DFT results

formula	space group	case	theory	remark	result
Pd10CdGaAs2 (palladium cadmium gallium arsenide)	Pmmm, no. 47	biaxial ε∥ = -0.5%, (100) plane	DFT (r2SCAN)	-	calculated band gap 0.00 eV
CuAlSnSe4 (copper aluminum tin selenide)	Imma, no. 74	-	MS2	doubtful	hole mass (harmonic mean over directions) 0.595 m_e
SiAs2O7	P63/m, no. 176	-	DD-RSH-CAM	-	calculated smallest direct gap 7.727 eV
W2Pt2S6TeSe	Cm, no. 8	-	hybrid DFT (HSE06)	doubtful: it includes the strain energy of another functional's geometry	formation energy -0.36 eV per atom
Hg2PbSiP4	I-4, no. 82	-	DFT (r2SCAN)	-	formation energy 0.04 eV per atom
LiZrPdIn	P4/nmm	-	vdW-DF	-	formation energy -0.38 eV per atom
intermetallic Ta6CrOsRu4	Immm, no. 71	at 1.5 gigapascals	hybrid DFT (HSE06)	-	density of states within about 0.4 eV of the Fermi level 0.626 states/eV per atom
Au4B (gold boride)	R-3m, no. 166	(0001)-plane biaxial strain: -2.4%, cell clamped out of plane	DFT (r2SCAN)	-	calculated band gap 0.00 eV
intermetallic Cr7Ga	I4/mmm, no. 139	-	SevenNet-0 (machine-learned potential)	-	bulk modulus 139 GPa
cubic copper(II) hexafluorozirconate	Fm-3m, no. 225	-	r2SCAN+D3(BJ)	-	formation energy -3.13 eV per atom
V5Ge (vanadium germanide)	Cmmm, no. 65	-	DFT (r2SCAN)	-	longest distance from V to its first shell of neighbours 3.146 Å
GeIBr	C2/m, no. 12	-	rev-vdW-DF2	-	calculated smallest direct gap 2.028 eV